Compound & System & Method & Remark & C_Q (e²qQ/h) of ¹⁷O [MHz] \\
\hline
amorphous InGaZnO₄ generated with a cooling rate of 3 K/ps & O atom (bonded to 2 In, 1 Ga and 1 Zn; 3.98 Å from the defect) at interstitial H (charge +1; as a hydroxyl; nearest metals Zn at 2.4 Å, Zn at 2.5 Å, In at 2.7 Å, Ga at 2.7 Å and Zn at 2.8 Å) & HSE06 on r²SCAN geometries & such values missed their lab check; a learned potential made the glass; includes a lasting rearrangement of the glass & -2.82 \\